formula, symmetry, system, theory, result
InSc₂YN, P4/mmm, ε_biax = +3% in the (100) plane, OFR2, mean density of states in a window of roughly ±0.2 eV centred on E_F 0.530 states/eV per atom; E_strained − E_unstrained 21.55 meV per atom; mean in-plane stress (negative in compression) 5.901 GPa
Hf3Nb3Pt2, Pmm2, -3% uniaxial strain along [010], r2SCAN+SOC, "mean density of states in a window of roughly ±0.2 eV centred on E_F 0.567 states/eV per atom; E_strained − E_unstrained 16.70 meV per atom; uniaxial stress (+ tensile, − compressive) -9.933 GPa"